Calculated properties

Compound & System & Functional & Remark & Quadrupole coupling C_Q of ⁷¹Ga [MHz] \\
\hline
am-InGaZnO$_4$ & Ga atom (bonded to 4 O; 2.66 Å from the defect) at interstitial H (charge +1; as a hydroxyl; nearest metals In at 2.4 Å, Zn at 2.5 Å, Zn at 2.6 Å, In at 2.6 Å and Ga at 2.7 Å) & HSE06 on r²SCAN geometries & such values missed their lab check; a learned potential made the glass & -11.0 \\